{"formula": "LaHf2Zn3In6", "sg": "C2/m", "xc": "r²SCAN+D3(BJ)-ATM+SOC", "remark": "doubtful", "energy of mixing ΔE_mix (reference states: HfZnIn2 and LaZnIn2, both in space group P4/mmm) [meV atom⁻¹]": 14.14}